Simulation summary

Hg4SSe2Te in #160 / Stillinger-Weber (force field) / G_VRH: 17.25 GPa / Young's modulus E in the Hill approximation: 46.50 GPa / elastic constant C11: 73.59 GPa / elastic constant C12: 39.02 GPa / elastic constant C13: 37.74 GPa / elastic constant C33: 82.33 GPa
Mg2Cd4Se5Te in #8 / PET-OMat-S (machine-learned potential) / G_VRH: 15.00 GPa / Young's modulus E in the Hill approximation: 40.26 GPa / highest Γ-point phonon frequency of the simulation cell: 278.4 1/cm / Poisson's ratio (Hill): 0.342 / longitudinal wave speed c_L in a polycrystal: 3.647 km s⁻¹ / transverse sound velocity v_t of the polycrystalline aggregate: 1.785 km s⁻¹
Zn2Be2Te3Se in #5 / PET-MAD-S 1.6 (machine-learned potential) / G_VRH: 33.71 GPa / Young's modulus E in the Hill approximation: 83.74 GPa / highest Γ-point phonon frequency of the simulation cell: 472.1 1/cm / energy of mixing ΔE_mix (reference states: BeZnTe2 and BeZnSe2, both in space group I-42d): 15.11 meV/atom / Poisson's ratio (Hill): 0.242 / longitudinal wave speed c_L in a polycrystal: 4.325 km s⁻¹
CuSbTe in #31 / PET-OMat-S (machine-learned potential) / G_VRH: 20.71 GPa / Young's modulus E in the Hill approximation: 56.03 GPa / Poisson's ratio (Hill): 0.353 / longitudinal wave speed c_L in a polycrystal: 3.569 km s⁻¹ / transverse sound velocity v_t of the polycrystalline aggregate: 1.703 km s⁻¹ / Θ_D (elastic): 197.0 K
HfTi2CN2 in #44 / PET-OMAD-S (machine-learned potential) / G_VRH: 173.3 GPa / Young's modulus E in the Hill approximation: 425.4 GPa / Poisson's ratio (Hill): 0.227 / longitudinal wave speed c_L in a polycrystal: 7.621 km s⁻¹ / transverse sound velocity v_t of the polycrystalline aggregate: 4.528 km s⁻¹ / Θ_D (elastic): 686.4 K
Ge2SnS3Se3 in #156 / rVV10 / G_VRH: 16.84 GPa / Young's modulus E in the Hill approximation: 43.84 GPa / elastic constant C11: 104.0 GPa / elastic constant C12: 38.91 GPa / elastic constant C13: 19.86 GPa / elastic constant C33: 31.82 GPa
Zn2NiAg in #123 / PET-OMat-S (machine-learned potential) / G_VRH: 36.57 GPa / Young's modulus E in the Hill approximation: 99.19 GPa / elastic constant C11: 144.2 GPa / elastic constant C12: 93.19 GPa / elastic constant C13: 106.7 GPa / elastic constant C33: 132.1 GPa
Hg5Zn2Se7 in I-4m2 / PET-OMat-S (machine-learned potential) / G_VRH: 16.76 GPa / Young's modulus E in the Hill approximation: 44.66 GPa / elastic constant C11: 70.22 GPa / elastic constant C12: 22.61 GPa / elastic constant C13: 38.94 GPa / elastic constant C33: 58.25 GPa
LaMgNO in #26 / SevenNet-0 (machine-learned potential) / G_VRH: 24.06 GPa / Young's modulus E in the Hill approximation: 65.67 GPa / Poisson's ratio (Hill): 0.365 / longitudinal wave speed c_L in a polycrystal: 4.854 km s⁻¹ / transverse sound velocity v_t of the polycrystalline aggregate: 2.241 km s⁻¹ / Θ_D (elastic): 293.8 K
BiNiY in #194 / LDA / G_VRH: 26.34 GPa / Young's modulus E in the Hill approximation: 72.48 GPa / elastic constant C11: 162.1 GPa / elastic constant C12: 137.3 GPa / elastic constant C13: 66.38 GPa / elastic constant C33: 95.84 GPa
Cu4Si in #87 / PET-MAD-S 1.6 (machine-learned potential) / G_VRH: 52.02 GPa / Young's modulus E in the Hill approximation: 138.9 GPa / elastic constant C11: 199.9 GPa / elastic constant C12: 102.9 GPa / elastic constant C13: 119.9 GPa / elastic constant C33: 177.8 GPa
PbAg2S2Te in #44 / PET-OMat-S (machine-learned potential) / G_VRH: 10.62 GPa / Young's modulus E in the Hill approximation: 29.35 GPa / Poisson's ratio (Hill): 0.382 / longitudinal wave speed c_L in a polycrystal: 3.067 km s⁻¹ / transverse sound velocity v_t of the polycrystalline aggregate: 1.341 km s⁻¹ / Θ_D (elastic): 147.1 K